Calculated properties

Q: What does DFT-r2SCAN give for He trapped at a vacancy of Ti in TiAl3 in I4/mmm (He next to 12 Al)?
A: The partial charge on helium from Bader analysis is -0.12 e and the Bader atomic volume of helium is 6.2 Å³.

Task: estimate the r2SCAN+rVV10 result for one He atom in GeO2 in non-crystalline form (at one cell's bottleneck, in a ring of 8 Ge and 8 O atoms, centred 1.98 Å from the nearest atom of the undisturbed glass, closest contact He to O 2.28 Å, at the transition state) (remark: a learned potential made the glass).
Answer: Bader atomic charge Q(He) -0.02 e, maximum host-atom displacement 0.37 Å and strain energy of the glass network 0.12 eV

Task: estimate the DFT-r2SCAN result for cleavage through a sheet of interstitial He in the (100) plane of Mo in Im-3m (2.52 He per nm² or 1 per 4 primitive cells of the plane, neutral cell, cut between atomic planes 1.58 Å apart, with He on the relaxed surface after cleaving) (remark: r2SCAN probably overstates the clean faces' magnetism; the guest has left the surface).
Answer: partial charge on helium from Bader analysis 0.00 e

Q: What does DFT-r2SCAN give for one helium atom introduced into the amorphous TiN structure (in one cell, at the highest saddle of the easiest endless path, with nearby atoms Ti 1.86, Ti 1.91, Ti 2.22, Ti 2.27 Å away) (remark: a learned potential made the glass)?
A: The AIM charge of He is -0.14 e, the approximate V̄_He per atom is 5.5 Å³ and the largest displacement of any host atom (here Ti) is 0.27 Å.

Task: estimate the DFT-r2SCAN result for a He interstitial in AlIr in Pm-3m (lowest-energy site, He coordinated by 1 Al) (remark: the real crystal is probably full of vacancies, unlike this ideal one).
Answer: partial charge on helium from Bader analysis -0.16 e and Bader atomic volume of helium 3.6 Å³